DFT results

1. PdNiP (No. 157), neutral point defect Cᵢ, 27-atom simulation cell: DFT-PBE electronic DOS in a window of about ±0.4 eV centered on the Fermi energy 0.528 states/eV per atom
2. ordered Hf₀.₂₅Zr₀.₅Ti₀.₂₅N (No. 123): PW91 electronic DOS in a window of about ±0.4 eV centered on the Fermi energy 0.399 states/eV per atom
3. Hf4ZrCN4 (R3m), As substituting for N (site 4 of 4), 25% As: SCAN electronic DOS in a window of about ±0.4 eV centered on the Fermi energy 0.314 states/eV per atom
4. Cs₂CuF₆ (No. 225): DFT-PBEsol (remark: doubtful) electronic DOS in a window of about ±0.4 eV centered on the Fermi energy 0.342 states/eV per atom, spin polarisation in the vicinity of the Fermi level 81.14 %
5. Hf₂TiCN₂ (No. 44), neutral point defect Ti_Hf (site 2 of 2), 30-atom simulation cell: DFT (r2SCAN) electronic DOS in a window of about ±0.4 eV centered on the Fermi energy 0.308 states/eV per atom
6. α-Ta, point defect Au_Ta, substitution level 1/32: DFT (r2SCAN) electronic DOS in a window of about ±0.4 eV centered on the Fermi energy 1.115 states/eV per atom
7. Ti3TaSi8 (Amm2), Sb substituting for Si (next to 4 Si, 1 Ta and 3 Ti), 4.17% Sb: DFT-PBE electronic DOS in a window of about ±0.4 eV centered on the Fermi energy 0.397 states/eV per atom
8. VNbO4 (Imm2), neutral O vacancy (next to 1 Nb and 2 V), 24-atom cell: DFT-PBEsol electronic DOS in a window of about ±0.4 eV centered on the Fermi energy 0.333 states/eV per atom, spin polarisation in the vicinity of the Fermi level 60.13 %, total spin moment m_s of the cell 7.886 Bohr magnetons, largest single-site spin moment (m_max) 1.166 Bohr magnetons
9. Ag (Fm-3m), neutral Ag vacancy, 27-atom cell: DFT (LDA) (remark: doubtful) electronic DOS in a window of about ±0.4 eV centered on the Fermi energy 0.334 states/eV per atom
10. ordered Hf₀.₅Ti₀.₅H₂ (No. 166), vanadium incorporated on the Ti sublattice, substitution level 1/4: r²SCAN+rVV10 electronic DOS in a window of about ±0.4 eV centered on the Fermi energy 0.411 states/eV per atom
11. Co3S4 (I41/amd), neutral S vacancy, 28-atom cell: DFT (r2SCAN) (remark: doubtful) electronic DOS in a window of about ±0.4 eV centered on the Fermi energy 0.514 states/eV per atom, spin polarisation in the vicinity of the Fermi level -19.45 %, total spin moment m_s of the cell 6.636 Bohr magnetons, largest single-site spin moment (m_max) 1.848 Bohr magnetons
12. Cr₃Si (No. 223), point defect As_Si, substitution level 1/8: DFT-PBEsol electronic DOS in a window of about ±0.4 eV centered on the Fermi energy 0.693 states/eV per atom
13. AuCuSn₂ (No. 156), point defect Li_Au (site 2 of 3), x_Li = 16.7%: r²SCAN+D3(BJ) electronic DOS in a window of about ±0.4 eV centered on the Fermi energy 0.327 states/eV per atom
14. TiNb₃C₂N₂ (No. 156): MS2 electronic DOS in a window of about ±0.4 eV centered on the Fermi energy 0.508 states/eV per atom
15. ordered Sn₀.₄Si₀.₆ (No. 12), point defect Al_Sn (next to 1 Si and 3 Sn), substitution level 1/12: DFT-PBEsol electronic DOS in a window of about ±0.4 eV centered on the Fermi energy 0.127 states/eV per atom
16. CaIn₂Si₂ (No. 99), point defect Pb_In (site 1 of 2), x_Pb = 8.33%: DFT-PBEsol electronic DOS in a window of about ±0.4 eV centered on the Fermi energy 0.227 states/eV per atom
17. ScNi2 (Fd-3m): DFT (r2SCAN) electronic DOS in a window of about ±0.4 eV centered on the Fermi energy 0.760 states/eV per atom
18. ordered Sn₀.₁₂₅Ge₀.₂₅Si₀.₆₂₅ (No. 156): DFT (LDA) electronic DOS in a window of about ±0.4 eV centered on the Fermi energy 0.107 states/eV per atom
19. NiIn2 (I4/mcm): DFT-PBEsol electronic DOS in a window of about ±0.4 eV centered on the Fermi energy 0.488 states/eV per atom
20. TiTaNb₂N₄ (No. 156), point defect Zr_Ta, substitution level 1/4: DFT-PBE electronic DOS in a window of about ±0.4 eV centered on the Fermi energy 0.320 states/eV per atom
21. SrAl₄ (No. 139): DFT (r2SCAN) electronic DOS in a window of about ±0.4 eV centered on the Fermi energy 0.245 states/eV per atom
22. Ta2AsP (Imm2), neutral Li interstitial, 36-atom cell: DFT-PBE electronic DOS in a window of about ±0.4 eV centered on the Fermi energy 0.211 states/eV per atom
23. Ga₂NAs (No. 160), neutral point defect Oᵢ, 28-atom simulation cell: DFT (r2SCAN) (remark: doubtful: the average over energy may be far from the value at the Fermi level itself, and can even change the other way) electronic DOS in a window of about ±0.4 eV centered on the Fermi energy 0.048 states/eV per atom
24. TiS₂ (No. 164): PBE+D3(BJ) electronic DOS in a window of about ±0.4 eV centered on the Fermi energy 0.220 states/eV per atom
25. tetragonal TiH₂, point defect O_H, x_O = 6.25%: DFT (LDA) electronic DOS in a window of about ±0.4 eV centered on the Fermi energy 0.417 states/eV per atom
26. TaPt₃SSe₇ (No. 156), neutral point defect V_Pt (site 2 of 3), 36-atom simulation cell: PBE+D3(BJ) electronic DOS in a window of about ±0.4 eV centered on the Fermi energy 0.490 states/eV per atom
27. alpha-Zr (No. 194), (101̄0) slab, film 5.5 angstroms in thickness: DFT (r2SCAN) electronic DOS in a window of about ±0.4 eV centered on the Fermi energy 1.667 states/eV per atom
28. HfTi3Si4 (Pm), Sc substituting for Hf, 1 in 4: DFT-PBE electronic DOS in a window of about ±0.4 eV centered on the Fermi energy 0.419 states/eV per atom
29. TiMo (No. 221), point defect Zr_Ti, substitution level 1/16: TPSS electronic DOS in a window of about ±0.4 eV centered on the Fermi energy 1.506 states/eV per atom
30. PdNi (No. 166), point defect In_Pd, x_In = 25%: DFT-PBE electronic DOS in a window of about ±0.4 eV centered on the Fermi energy 1.258 states/eV per atom, spin polarisation in the vicinity of the Fermi level -47.11 %, largest single-site spin moment (m_max) 0.626 Bohr magnetons
31. Sn₈Ge₄Pb₃Si (No. 156): r²SCAN+rVV10 electronic DOS in a window of about ±0.4 eV centered on the Fermi energy 0.181 states/eV per atom
32. AgCuAl₂ (No. 25), point defect In_Ag, x_In = 25%: DFT-PBEsol electronic DOS in a window of about ±0.4 eV centered on the Fermi energy 0.331 states/eV per atom